First-principles data

According to DFT (PBE), MoCoNiSi6 (space group I4mm) (+1.5% biaxial strain in the (001) plane) has a D(E) averaged from about 0.2 eV below to about 0.2 eV above EF of 0.344 states/eV per atom, a ΔE vs. the undeformed cell of 3.970 meV per atom and a mean in-plane stress (negative in compression) of 3.144 GPa.